At the r2SCANh level, V2P3O10 [P21/m] shows a calculated smallest direct gap of 1.64 eV, a ρ of 3.40 g/cc and a ΔE vs. competing phases of 19 meV per atom.
At the hybrid DFT (HSE06) level, tetragonal Ga2 Se1 Si1 [I-42d] shows a calculated smallest direct gap of 1.78 eV, a ρ of 4.38 g/cc and a ΔE vs. competing phases of 42 meV per atom.